{"formula": "tetragonal CsCo2P2", "sg": "I4/mmm, tetragonal", "xc": "MACE-MPA-0 (machine-learned potential)", "compression modulus [GPa]": 58}